Calculated properties

HSE06 ΔSCF on r2SCAN geometries run on amorphous In-Ga-Zn oxide (In:Ga:Zn = 1:1:2), Zn atom (neighbours O at 1.94, 1.97 and 2.09 Å; H at 1.67 Å; nearest metal Zn at 2.63 Å; 1.67 Å from the defect) at an O vacancy holding one H (charge +1; as H on metal; the missing O was bonded to 1 In and 2 Zn; nearest metals Zn at 1.8 Å, Zn at 1.9 Å, In at 2.8 Å, Zn at 2.8 Å and Zn at 3.3 Å) (remark: not checked against measurements; a learned potential made the glass; without the cell's charged background, about 0.2 eV higher per unit of positive charge) finished: core-level Zn 2p binding-energy shift (relative to its element's mean in the defect-free film) = 0.25 eV
r2SCAN+rVV10 run on a free-standing (0001) film of 10 cation layers cut from α (corundum, R-3c) Ga2O3, indexed on a 5.0 × 5.0 × 13.4 Å cell, bare (remark: not checked against measurements) finished: mean cation Bader charge in cation layer 1 (counted from the surface, mean of both faces) = 1.91 e, mean cation Bader charge in cation layer 2 (counted from the surface, mean of both faces) = 1.98 e, mean cation Bader charge in cation layer 3 (counted from the surface, mean of both faces) = 1.97 e, mean cation Bader charge in cation layer 4 (counted from the surface, mean of both faces) = 1.98 e, mean cation Bader charge in cation layer 5 (counted from the surface, mean of both faces) = 1.98 e
rev-vdW-DF2 run on CH3C-covered Al-terminated Al3Ta(110), supercell area of 1.4 nm² (remark: not checked against measurements; the surface itself rearranges; at best metastable in rev-vdW-DF2; lies above a mixture of thinner and denser layers in rev-vdW-DF2) finished: mean formation energy per adsorbate (9.3 per nm², against CH4(g) and H2(g)) = 2.66 eV
optB88-vdW//rev-vdW-DF2 run on the reaction C2H4* → CH2CH* + H* on Rh(111) precovered with 4.0 C per nm², 1.01 nm² cell (remark: not checked against measurements) finished: reaction energy (each species adsorbed separately) = 0.29 eV
r2SCAN-D4//ωB97X-D3(BJ) run on gas-phase ion-pair formation e⁻ + GaMeBr → GaBr⁻ + CH3⁺ + e⁻ (remark: not checked against measurements) finished: thermochemical threshold energy at 0 K = 10.61 eV
r2SCAN run on 180° domain wall parallel to (31-40) in BeO (wurtzite, P6_3mc), kinked IDB*, kink spacing 3½ cells, migrating by kink motion, -4% biaxial strain perpendicular to the polar axis (remark: not checked against measurements) finished: wall energy = 280.4 mJ/m², barrier for the whole wall to move one step = 185.1 mJ/m², change in polarization across the wall = 274.1 μC/cm²
scalar-relativistic Hartree-Fock run on Ni–Zn pair (neutral atoms, isolated), lowest state identified, atoms colliding head-on, vs. initial relative kinetic energy (remark: not checked against measurements) finished: distance of closest approach (at 3000 eV) = 0.3833 Å
r2SCAN with HSE06 band edges run on rutile (TiO2), Ni at the Ti position, under the most favourable growth conditions for the dopant, Δμ_Ni = -1.42 eV and Δμ_Ti = -7.76 eV relative to the elemental phases (remark: not checked against measurements) finished: formation energy with Fermi level at valence band top (charge 0) = 1.71 eV, formation energy with Fermi level at valence band top (charge -1) = 2.72 eV, formation energy with Fermi level at valence band top (charge -2) = 3.98 eV, formation energy with Fermi level in mid gap = 0.61 eV
CCSD(T)//ωB97X-D3(BJ) run on gas-phase negative ion formation via e⁻ + SnHF → SnH⁻ + F (remark: not checked against measurements) finished: thermochemical threshold energy at 0 K = 3.77 eV
r2SCAN+rVV10 run on pristine Mo(110) slab, band of the up-and-down vibration of H bonded to three Mo (mixed with the in-plane vibration of H bonded to three Mo; one mode per cell) at the reacting site after the step NH3 → NH2* + H* (NH3 dissociates at a bond to H), 1.1 nm² surface cell (remark: not checked against measurements; the product may have lower forms) finished: infrared intensity (per cell, field normal to the surface) = 0.0 km/mol
HSE06 on r2SCAN geometries run on amorphous In-Zn oxide (In:Zn = 1:1), In atom (bonded to 4 O; to 5 O without the defect; 2.31 Å from the defect) at an O vacancy (charge +2; the missing O was bonded to 4 In; nearest metals In at 2.1 Å, In at 2.3 Å, In at 2.3 Å, In at 2.6 Å and Zn at 3.0 Å) (remark: such values missed their lab check, which had only other elements; a learned potential made the glass; the sign means little, as η is near 1) finished: quadrupole coupling C_Q of ¹¹⁵In = 102 MHz
r2SCAN on HSE06 geometries run on diamond cubic Si (Fd-3m), substitutional C dopant neighboring an interstitial Co atom, charge 0, spin 1/2, about C2v symmetry, nucleus: C with 4 Si at 1.97 to 1.99 Å, part of the defect, 3.12 Å from the atom with the most spin (remark: in a test radical the isotropic part was over 25% off the all-electron value) finished: isotropic ¹³C hyperfine coupling a = -48.3 MHz, axial ¹³C hyperfine coupling b (A∥ = a + 2b) = 0.46 MHz
HSE06 run on O on N's site in a stack of orthorhombic Hf0.5Zr0.5O2 between TiN(111) electrodes with 5.6 more O per nm², 6-fold Ti-coordinated site in the electrode, 1.1 Å from interface 1, 6.3×10¹³ cm⁻² (remark: one site in one model; run without spin; only its sign was checked against measurements) finished: shift of the electron barrier (positive if the effective work function rises) = -0.01 eV
harmonic transition-state theory on rev-vdW-DF2 run on *SiHCH3 → *SiCH3 + *H on Mo3Si(110) (Si-terminated) (remark: this method missed its lab check on barriers) finished: log10 of the forward rate constant in s⁻¹ (200 °C) = 10.7, log10 of the forward rate constant in s⁻¹ (300 °C) = 11.3, log10 of the forward rate constant in s⁻¹ (400 °C) = 11.6
rev-vdW-DF2//r2SCAN+rVV10 run on initially bare GaN(10-10), after replacing 2.0 N per nm² by 3 Cl each, reaction N(surface) + 3/2 Cl2(g) → 3 Cl(surface) + 1/2 N2(g), 0.99 nm² cell (remark: not checked against measurements) finished: mean reaction energy (from zero up to this coverage) = -5.65 eV
HSE06-D3//r2SCAN+rVV10 run on SiH3 adsorbed on Si0.5Ge0.5(100)-(2×1), with one H on each dimer atom, coverage 0.82 per nm², reacted: SiH4 (with H from the surface, unbound) (remark: not checked against measurements; one random arrangement of the alloy; other products may be lower) finished: reactive adsorption energy from the gas (negative if exothermic) = -1.18 eV
optB86b-vdW run on AbA BcB AbA polytype of 3-layer MoS2, registry given bottom first, anions in caps (remark: not checked against measurements) finished: spacing between the facing atomic planes of layers 1 and 2 (from the bottom) = 3.038 Å, spacing between the facing atomic planes of layers 2 and 3 (from the bottom) = 3.038 Å
HSE06 on r2SCAN geometries run on amorphous phase of In-Ga-Zn-O with 1:3:2 cation stoichiometry, Ga atom (bonded to 4 O; 3.64 Å from the defect) at interstitial H (charge +1; as a hydroxyl; nearest metals Ga at 2.3 Å, Zn at 2.4 Å, Zn at 2.7 Å, Zn at 2.7 Å and Ga at 3.2 Å) (remark: such values missed their lab check; a learned potential made the glass) finished: quadrupole coupling C_Q of ⁷¹Ga = 21.7 MHz
r2SCAN+rVV10 run on hydroxylated HfO2 (monoclinic) (-111), 2.3 terminal + 2.3 bridging OH/nm^2, reaction O-H* + O-Hf(MeCp)2(OMe)* → (O)2Hf(MeCp)2* + MeOH (later ligand exchange; following O-H* + Hf(MeCp)2Me(OMe) → O-Hf(MeCp)2(OMe)* + CH4; the grafted Hf is bonded to one O of the surface), 1.31 nm² supercell (remark: other bonds change too) finished: length of the new Hf-O bond in the product = 2.07 Å
LAK on r2SCAN geometries run on In-doped Si (Fd-3m, 2.3×10²⁰ cm⁻³, 0.463 at.% substitutional In), periodic dopants in charge state q = 0, undoped lattice parameters from r2SCAN, w/o SOC (remark: not checked against measurements; the mass is rough, as the band is strongly mixed) finished: band velocity relative to the undoped band's (corrected for the array's band folding, at the Fermi surface) = 0.86
r2SCAN run on C-type Sc2O3, N at the O position, ground-state structure at each charge state q (remark: not checked against measurements) finished: relaxation volume (charge -1, Fermi level at the valence band top) = 3.2 Å³, relaxation volume (charge -1, Fermi level at the conduction band bottom) = 1.8 Å³, slope of the formation energy with tensile biaxial strain in the (001) plane (charge -1, Fermi level at the valence band top, minimum over orientations) = -44 meV/%, slope of the formation energy with tensile biaxial strain in the (001) plane (charge -1, Fermi level at the valence band top, maximum over orientations) = -35 meV/%, slope of the formation energy with tensile strain under uniaxial stress along [110] (charge -1, Fermi level at the valence band top, minimum over orientations) = -24 meV/%, slope of the formation energy with tensile strain under uniaxial stress along [110] (charge -1, Fermi level at the valence band top, maximum over orientations) = -7 meV/%
optB88-vdW//r2SCAN+rVV10 run on bare (001) face of TiSi2 in the C54 structure (Strukturbericht notation), reaction HfCl4 → HfCl3* + Cl* at a full inhibitor layer of ethanol (bound by EtOH → C2H5O* + H*; 5.1 per nm²), surface cell area 1.57 nm² (remark: not checked against measurements; other bonds change too; the inhibitors move aside, over an unknown barrier; the slab has a lower form) finished: reaction energy (from the separated reactants to the adsorbed products) = 0.25 eV
HSE06 ΔSCF on r2SCAN geometries run on CuAu-I ordered InGaAs2 (P-4m2), Y at the Ga position, In and Ga in alternate (001) planes (the real alloy is mostly random), charge 0, atom: As with 1 Ga at 2.44 Å, 2 In at 2.61 Å and 1 Y at 2.75 Å, 2.7 Å from the defect (remark: such values missed their lab check; one k-point can split like atoms by about 0.3 eV) finished: core-level As 3d binding-energy shift (relative to the perfect crystal) = -0.35 eV
RPBE//rev-vdW-DF2 run on the reaction OH* → H* + O* on Ru/Si-terminated CsCl-type RuSi(110) (remark: not checked against measurements) finished: reaction energy (each species adsorbed separately) = 0.31 eV